Simulation summary

| crystal | symmetry | system | theory | result |
|---|---|---|---|---|
| cubic BP | - | - | r2SCAN+rVV10 | hole mass (harmonic mean over directions) 0.264 m_e |
| Cr2VWMn4 | R-3m | +1.5% biaxial strain in the (0001) plane | DFT-PBEsol | density of states within about 0.2 eV of the Fermi level 1.361 states/eV per atom; energy relative to the unstrained cell 6.328 meV/atom; mean in-plane stress, positive in tension 5.937 GPa |